ScAlIn2O6 in R3, -4.5% uniaxial deformation along [0001], cell otherwise fixed by GGA-PBEsol → electron effective mass m* 0.33 m_e
CaZrO3 in Pnma by r²SCAN → electron effective mass m* 0.79 m_e
rhombohedral KNbO3 in R3m, -0.8% biaxial strain in the (0001) plane by WC → electron effective mass m* 0.82 m_e
MoWSSe3 in P3m1, -1.5% uniaxial strain along [0001] by LDA (remark: doubtful) → electron effective mass m* 0.55 m_e
Mg2CdZn3O6 in Cm by GGA-PBEsol → electron effective mass m* 0.21 m_e
Cd4SeTe3 in Pmm2, -1.5% biaxial strain in the (100) plane by r2SCAN+rVV10 → electron effective mass m* 0.09 m_e
ordered YSc0.5Al0.5N2 in P2/m by GGA-PBE (remark: doubtful: the gap is so narrow that the bands may be inverted) → electron effective mass m* 0.20 m_e
ordered Zn2Ge0.5Si0.5O4 in P3m1 by AM05 → electron effective mass m* 0.29 m_e
CaPbHf2O6 in P4/mmm by r²SCAN → electron effective mass m* 0.70 m_e
In3Al3PAs5 in P3m1, +3% biaxial strain parallel to (0001) by LDA → electron effective mass m* 0.04 m_e
GaScO3 in R-3c by GGA-PBE → electron effective mass m* 0.40 m_e
tin(II) selenide, two-dimensional crystal by WC (remark: doubtful) → electron effective mass m* 0.12 m_e
BaSnO2 in P4mm by LDA → electron effective mass m* 0.34 m_e
InScO3 in R3m by mBJ → electron effective mass m* 0.42 m_e
Ge2C3 in R-3m by r²SCAN → electron effective mass m* 0.18 m_e
K5SeCl3 in P-62m by LDA → electron effective mass m* 0.45 m_e
LiAgAu2Br8 in P-1 by PBE+D3(BJ) → electron effective mass m* 0.92 m_e
WS2 in P63/mmc, +1.5% shear strain between [11-20] and [0001] by GFN1-xTB (tight binding) (remark: doubtful) → electron effective mass m* 0.85 m_e
2H-carborundum in P6_3mc, +1.6% biaxial strain parallel to (10-10) by PBE+D3 → electron effective mass m* 0.37 m_e [observed: unstrained SiC (α, wurtzite, P63mc): electron mass 0.6 m_e]
AlIn2GaO6 in R3 by GGA-PBE → electron effective mass m* 0.25 m_e
ordered Hf0.25Ti0.75O2 in C222 by GFN1-xTB (tight binding) (remark: doubtful) → electron effective mass m* 1.19 m_e
Y6AlN7 in C2/m by GGA-PBE (remark: doubtful) → electron effective mass m* 0.22 m_e
YAl5N6 in P-3m1, in the YGa5N6 lattice by r²SCAN → electron effective mass m* 0.62 m_e
Ti4PdPt3Si4 in P-43m by LDA → electron effective mass m* 0.49 m_e